When Pb2CuTeO6 [I4/m, No. 87] (under biaxial strain of -1% in the (001) plane) is calculated with r2SCAN, the maximum site-projected spin moment is 0.679 μB, the strain energy per atom is 1.798 meV per atom and the average in-plane normal stress (+ tensile, − compressive) is -2.235 GPa.